Computed values

With PBE, we obtain for hexagonal Ir3Co3Al2 (space group No. 187) a DOS within ~0.4 eV of E_F of 1.275 states/eV per atom, an electron spin polarization in an energy window around E_F of -32.95 % and a maximum site-projected spin moment of 1.028 μB.
With PBE, we obtain for Zn substituting for Ga (ZnGa) in trigonal CdGa2 (space group No. 164) (1 in 18) (remark: doubtful) a DOS within ~0.4 eV of E_F of 0.343 states/eV per atom.
Calculations on monoclinic HfZrTi3MoN6 (space group No. 8) with r2SCAN yield a DOS within ~0.4 eV of E_F of 0.396 states/eV per atom and an E_mix (ref. Hf2Ti3MoN6 and Zr2Ti3MoN6, both Cm) of -0.539 meV/atom.
Calculations on tetragonal In3Sn (space group No. 139) with PBE (remark: doubtful) yield a DOS within ~0.4 eV of E_F of 0.466 states/eV per atom.
Calculations on orthorhombic Cu5AuSn2 (space group No. 38) with PBE yield a DOS within ~0.4 eV of E_F of 0.283 states/eV per atom.
Experiment gives PdMn (P4/mmm) an ordered moment of 4.4 μB (for Mn, neutron diffraction). With PBE, we obtain for B2 PdMn (space group No. 221) a DOS within ~0.4 eV of E_F of 0.587 states/eV per atom and a maximum site-projected spin moment of 3.896 μB.
With r2SCAN+rVV10, we obtain for trigonal Nb4S3Se5 (space group No. 156) (remark: doubtful) a DOS within ~0.4 eV of E_F of 0.689 states/eV per atom.
Calculations on Ta substituting for vanadium (Ta_V) in a sheet of VTeSe (14.3% Ta) with LDA yield a DOS within ~0.4 eV of E_F of 0.733 states/eV per atom, an electron spin polarization in an energy window around E_F of -7.64 %, a total spin magnetic moment of the cell of 4.741 μB and a maximum site-projected spin moment of 0.653 μB.
With PBE, we obtain for a neutral vacant O site (VO) (next to 3 Ir) in trigonal IrPtO4 (space group No. 164) (24-atom cell) a DOS within ~0.4 eV of E_F of 0.340 states/eV per atom.
Calculations on C substituting for N (CN) in ε-Fe3N (25% C) with r2SCAN yield a DOS within ~0.4 eV of E_F of 0.621 states/eV per atom, an electron spin polarization in an energy window around E_F of -45.48 %, a total spin magnetic moment of the cell of 28.7 μB and a maximum site-projected spin moment of 2.507 μB.
Calculations on a neutral Al-on-Mg antisite (AlMg) in monoclinic MgMo4Al (space group No. 12) (36-atom cell) with PBEsol yield a DOS within ~0.4 eV of E_F of 0.760 states/eV per atom.
Calculations on In substituting for Si (In_Si) in orthorhombic TiVSiGe (space group No. 25) (25% In) with MS2 yield a DOS within ~0.4 eV of E_F of 0.701 states/eV per atom.
Calculations on barringerite (Fe2P) with PBEsol (remark: doubtful) yield a DOS within ~0.4 eV of E_F of 1.011 states/eV per atom and an electron spin polarization in an energy window around E_F of -37.44 %.
Calculations on orthorhombic WTiIr2O8 (space group No. 71) with PBEsol yield a DOS within ~0.4 eV of E_F of 0.337 states/eV per atom.
Calculations on a neutral Fe-on-Ru antisite (FeRu) in cubic Fe7Ru (space group No. 229) (32-atom cell) with PBEsol yield a DOS within ~0.4 eV of E_F of 0.954 states/eV per atom, an electron spin polarization in an energy window around E_F of 30.93 %, a total spin magnetic moment of the cell of 67.7 μB and a maximum site-projected spin moment of 2.336 μB.
Calculations on Sb substituting for Sn (SbSn) (site 1 of 3) in trigonal Au2CuSn3 (space group No. 164) (5.56% Sb) with RPBE yield a DOS within ~0.4 eV of E_F of 0.366 states/eV per atom.
Calculations on tetragonal Si3C (space group No. 115) with WC yield a DOS within ~0.4 eV of E_F of 0.129 states/eV per atom.
With PBE, we obtain for As substituting for Se (AsSe) (next to 2 Nb and 1 W) in a sheet of NbWS2Se2 (under +1.6% of biaxial strain in its plane, 25% As) a DOS within ~0.4 eV of E_F of 0.535 states/eV per atom.
Calculations on MnFe3 (space group P4/mmm) with r2SCAN yield a DOS within ~0.4 eV of E_F of 1.004 states/eV per atom, an electron spin polarization in an energy window around E_F of 23.08 % and a maximum site-projected spin moment of 2.441 μB.
With AM05, we obtain for orthorhombic Ti4Si3Ge (space group No. 69) a DOS within ~0.4 eV of E_F of 0.635 states/eV per atom.
Calculations on NaCl-type LaSb with LDA yield a DOS within ~0.4 eV of E_F of 0.173 states/eV per atom.
With LDA, we obtain for body-centered cubic K a DOS within ~0.4 eV of E_F of 0.728 states/eV per atom.
Calculations on a neutral Si-on-Pt antisite (SiPt) in cubic PtPdSi (space group No. 216) (24-atom cell) with PBE (remark: doubtful) yield a DOS within ~0.4 eV of E_F of 0.469 states/eV per atom.
With PBE, we obtain for a neutral Nb-on-Hf antisite (NbHf) in rhombohedral HfNbCN (space group No. 160) (28-atom cell) a DOS within ~0.4 eV of E_F of 0.309 states/eV per atom.